Q: What does HSE06 hybrid DFT give for hexagonal Cu6ZnGa [P-6m2, #187]?
A: The N(E) within ~0.4 eV of E_F is 0.229 states/eV per atom.

Task: estimate the HSE06 hybrid DFT result for an orthorhombic ZnInNO(100) slab [Pca21, #29] (film thickness 14.7 Å).
Answer: electron affinity 4.56 eV

Task: estimate the MS0 result for a neutral Te-site vacancy (site 3 of 5) in monoclinic Bi3SbSTe5 [Cm, #8] (30 atoms per supercell).
Answer: theoretical width of the largest electronic gap close to E_F 0.206 eV and theoretical ε(lowest unoccupied) − ε(highest occupied) 0.164 eV

Q: What does r2SCAN meta-GGA give for an orthorhombic SrAuIn(100) slab [Pnma, #62] (film thickness 3.8 Å)?
A: The work function Φ is 3.35 eV.